Computed values

[r²SCAN] Li15Ta16O48 (R3, no. 146): computed fundamental gap including spin–orbit effects = 0.00 eV